TeAsI (space group P21/m), -1.2% biaxial strain in the (100) plane by DFT (LDA) → m$_{h}$* (harmonic average over directions) 0.673 m₀